rutile GeO2, point defect Mo(Ge), 1 in 8; r2SCAN+D3(BJ); substitution energy 0.24 eV